Within PET-OMat-S (machine-learned potential), In6N2P3As (No. 8) is found to have a lowest zone-center optical phonon frequency (negative if imaginary) of 49.14 cm-1.

Within SevenNet-0+D3(BJ) (machine-learned potential), Ca3BiClBr2 (No. 123) is found to have a lowest zone-center optical phonon frequency (negative if imaginary) of -34.66 cm-1.

HfPd8 intermetallic (No. 139) was studied in HSE06, where its lowest zone-center optical phonon frequency (negative if imaginary) equals 99.25 cm-1.

Within MACE-MPA-0 (machine-learned potential), LuPt3Ge (lutetium platinum germanide) (No. 99) is found to have a lowest zone-center optical phonon frequency (negative if imaginary) of 61.92 cm-1.

Rb3TaSeTe3 (No. 160) was studied in PBEsol, where its lowest zone-center optical phonon frequency (negative if imaginary) equals 36.25 cm-1.

Within SevenNet-0 (machine-learned potential), Y2OsNiGe4 (Amm2) (remark: doubtful: it relaxed to a cell whose proportions differ from the given one's by over 8%) is found to have a lowest zone-center optical phonon frequency (negative if imaginary) of -43.75 cm-1.

Within PET-MAD-S 1.6 (machine-learned potential), Au4Cu3 intermetallic (No. 139) (remark: doubtful: it relaxed to a cell whose proportions differ from the given one's by over 8%) is found to have a lowest zone-center optical phonon frequency (negative if imaginary) of 39.65 cm-1.

Within PET-OMat-S (machine-learned potential), AlV3C2N2 (No. 187) is found to have a lowest zone-center optical phonon frequency (negative if imaginary) of 75.32 cm-1.

Within SevenNet-l3i5 (machine-learned potential), BaCaSn2O6 (barium calcium tin oxide) (No. 38) is found to have a lowest zone-center optical phonon frequency (negative if imaginary) of -93.57 cm-1.

La6Co2Pt (P-31m) was studied in SevenNet-0 (machine-learned potential) (remark: doubtful: it relaxed to a cell whose proportions differ from the given one's by over 8%), where its lowest zone-center optical phonon frequency (negative if imaginary) equals 17.82 cm-1.

Within PBEsol, MnFeSn intermetallic (No. 62) is found to have a lowest zone-center optical phonon frequency (negative if imaginary) of 73.54 cm-1.

Within rVV10, TiWSe4 (titanium tungsten selenide) (No. 10) is found to have a lowest zone-center optical phonon frequency (negative if imaginary) of 74.89 cm-1.

Within SevenNet-l3i5 (machine-learned potential), YLu2Ag3 (P4/mmm) is found to have a lowest zone-center optical phonon frequency (negative if imaginary) of 50.19 cm-1.

Ti2Mg3Al3 intermetallic (No. 47) was studied in MACE-MPA-0 (machine-learned potential), where its lowest zone-center optical phonon frequency (negative if imaginary) equals 160.2 cm-1.

Within SevenNet-0 (machine-learned potential), AgSO3 (No. 11) (remark: doubtful: it relaxed to a cell whose proportions differ from the given one's by over 8%) is found to have a lowest zone-center optical phonon frequency (negative if imaginary) of -470.7 cm-1.

Zn8S6TeSe (No. 6) was studied in Stillinger-Weber (force field), where its lowest zone-center optical phonon frequency (negative if imaginary) equals 57.09 cm-1.

Within MACE-MPA-0 (machine-learned potential), NaCa3Ta2O9 (sodium calcium tantalum oxide) (No. 164) is found to have a lowest zone-center optical phonon frequency (negative if imaginary) of -205.8 cm-1.

CdInBiTe (cadmium indium bismuth telluride) (No. 160) was studied in SevenNet-0+D3(BJ) (machine-learned potential), where its lowest zone-center optical phonon frequency (negative if imaginary) equals 28.80 cm-1.

B4PNSb2 (No. 25) was studied in PET-MAD-S 1.6 (machine-learned potential), where its lowest zone-center optical phonon frequency (negative if imaginary) equals -381.0 cm-1.

TaW2Pb intermetallic (No. 40) was studied in SevenNet-0 (machine-learned potential) (remark: doubtful: it relaxed to a cell whose proportions differ from the given one's by over 8%), where its lowest zone-center optical phonon frequency (negative if imaginary) equals -30.31 cm-1.

Within PET-OMat-S (machine-learned potential), Ti6Cd2P (P-62m) is found to have a lowest zone-center optical phonon frequency (negative if imaginary) of 87.53 cm-1.

Sc5Sb4Te (No. 71) was studied in MACE-MPA-0 (machine-learned potential), where its lowest zone-center optical phonon frequency (negative if imaginary) equals 59.06 cm-1.

TiRu2Ni intermetallic (No. 123) was studied in PBEsol, where its lowest zone-center optical phonon frequency (negative if imaginary) equals 148.7 cm-1.

Within PBEsol, KAlO2 (Pbca) (+1.6% biaxial strain in the (001) plane, other dimensions held) is found to have a lowest zone-center optical phonon frequency (negative if imaginary) of -25.88 cm-1, a ⟨ε∞⟩ of 2.747 and a directionally averaged long-wavelength refractive index of 1.657. In experiments on unstrained KAlO2 (Pbca), the refractive index is 1.603 (at 589 nm).

Within MACE-MPA-0 (machine-learned potential), NbPt3 (I4/mmm) is found to have a lowest zone-center optical phonon frequency (negative if imaginary) of 97.49 cm-1.

Within PET-MAD-S 1.6 (machine-learned potential), In2B3P2Sb3 (R3m) is found to have a lowest zone-center optical phonon frequency (negative if imaginary) of 20.32 cm-1.

V2Al intermetallic (No. 140) was studied in PBEsol, where its lowest zone-center optical phonon frequency (negative if imaginary) equals 93.22 cm-1.

Within MACE-MPA-0 (machine-learned potential), Cr2InC (chromium indium carbide) (No. 160) is found to have a lowest zone-center optical phonon frequency (negative if imaginary) of 70.98 cm-1.

YIrAl6 intermetallic (No. 123) was studied in SevenNet-0 (machine-learned potential), where its lowest zone-center optical phonon frequency (negative if imaginary) equals 36.70 cm-1.

Al4V3C6 (aluminum vanadium carbide) (No. 166) was studied in SevenNet-l3i5 (machine-learned potential), where its lowest zone-center optical phonon frequency (negative if imaginary) equals -88.13 cm-1.

AuCu2GaS4 (gold copper gallium sulfide) (No. 121) was studied in PET-OMat-S (machine-learned potential), where its lowest zone-center optical phonon frequency (negative if imaginary) equals 47.35 cm-1.

WLi6 intermetallic (No. 225) was studied in PET-OMAD-S (machine-learned potential), where its lowest zone-center optical phonon frequency (negative if imaginary) equals -137.3 cm-1.